crystal	symmetry	system	theory	result	measured
In3NaP2Te2	P-4m2	-	PBEsol	ρ_calc 4.620 g cm⁻³; mean NN distance 2.672 Å; cell length a 4.278 Å; c-axis lattice parameter 13.44 Å; average distance from the Na site to its 4 nearest neighbors 3.028 Å	-
barium fluoride	P4/nmm	-	LDA	calculated Eg 6.31 eV	BaF2 (phase not stated): band gap = 10.75 eV (4.2 K, direct, from n = 1, 2 exciton series extrapolation, exciton series in ε2)
SnMnAg2S4	I-4	-	PET-OMat-S (machine-learned potential)	formation enthalpy -0.37 eV atom⁻¹	-
PAt3	R-3	keeping the AsAt3 lattice	rev-vdW-DF2	B0 7 GPa	-